Calculated properties

| crystal | method | remark | log10 of the upper limit to the high-pressure-limit rate constant (s⁻¹) at 200 °C | log10 of the upper limit to the high-pressure-limit rate constant (s⁻¹) at 300 °C | log10 of the upper limit to the high-pressure-limit rate constant (s⁻¹) at 400 °C |
|---|---|---|---|---|---|
| gas-phase reaction Hf(SH)4 → Hf(SH)3 + SH | a collision-limit estimate on CCSD(T)//PBE0-D3(BJ) | not checked against measurements | -25.1 | -17.5 | -12.2 |